At the SevenNet-0+D3(BJ) (machine-learned potential) level, the (0001) surface of beta-Si3N4 (P63/m) (5.8 Å film) shows a surface energy of 3.02 J m-2. In the lab, Si3N4 (phase not stated) shows a mean surface energy of 1.8 J/m² (clean powder).
According to PBEsol, the (110) surface of delta′-Ti2N (I41/amd) (4.4-Å-thick slab) has a work function φ of 3.33 eV.